{"compound": "reidite (ZrSiO4)", "space_group": "I41/a", "system": "S substituting for O, 1 in 16", "method": "PBEsol", "energy of substitution [eV]": 5.22}
{"compound": "WTi2IrO8", "space_group": "Cmm2, #35", "method": "BLYP", "density of electronic states g(E) within roughly 0.4 eV on either side of the Fermi level [states/eV per atom]": 0.262}
{"compound": "Ta2Fe3Co", "system": "film, in (10-10) orientation,, ca. 12 Å thick, in the ordered crystal's own setting, outermost Fe sites occupied by Ru", "method": "LDA", "theoretical E_gap [eV]": 0.00}
{"compound": "Hf2Zr4CO2", "space_group": "C2/m", "method": "SevenNet-0 (machine-learned potential)", "frequency of the highest optical mode at Γ in the computed cell [cm⁻¹]": 549.0, "mixing enthalpy with respect to P-31m Zr6CO2 and P-31m Hf6CO2 [meV atom⁻¹]": -20.05}
{"compound": "Ta2MoAlN2", "space_group": "P4/nmm, #129", "system": "Vac(Ta) (q = 0) defect (site 1 of 2), 48-atom simulation cell", "method": "r²SCAN+D3(BJ)-ATM+SOC", "density of electronic states g(E) within roughly 0.4 eV on either side of the Fermi level [states/eV per atom]": 0.303}
{"compound": "ScAu2AgGa2", "space_group": "P-3m1", "system": "(11-20) surface, 6.7 Å film", "method": "HSE06", "remark": "doubtful: it includes the strain energy of another functional's geometry", "E_surf [J/m2]": 1.13}
{"compound": "HfTiSi2O8", "space_group": "P3, #143", "system": "Vac(O) (q = 0) defect (site 3 of 4), 36-atom host supercell, chemical potentials taken from the elemental phases", "method": "r2SCAN", "defect formation energy [eV]": 6.13}
{"compound": "Fe", "space_group": "Fm-3m", "system": "(001) surface, 10.2 Å film", "expt.": "Fe (Im-3m): mean surface energy 1.95 J/m² (in ultra high vacuum or helium)", "method": "MEAM (force field)", "E_surf [J/m2]": 2.35}